Calculated properties

1. PdRb2F5 (No. 123), pressurized to 2.5 GPa: r2SCAN (remark: without LO-TO splitting) top zone-centre optical mode 549 cm^-1
2. As3O4I (No. 123): PBEsol (remark: without LO-TO splitting) top zone-centre optical mode 523 cm^-1
3. WNbTaC3 (No. 42): rev-vdW-DF2 DOS within ~0.4 eV of E_F 0.394 states/eV per atom
4. Pb3SiGe4 (No. 160), using the Sn3SiGe4 cell parameters: optB88-vdW DOS within ~0.2 eV of E_F 0.243 states/eV per atom
5. AuLa2LiO2Se2 (No. 115): PBEsol (remark: without LO-TO splitting) top zone-centre optical mode 433 cm^-1
6. Ga2IBr (No. 12): PET-OMat-S+D3(BJ) (machine-learned potential) lowest ω_opt(Γ) (< 0 if imaginary) 15.75 cm^-1
7. Ag2Ba2PAs (No. 38): HISS computed VBM–CBM gap 0.95 eV
8. GaYCO (No. 166): HSE12 electron band mass 0.51 m_e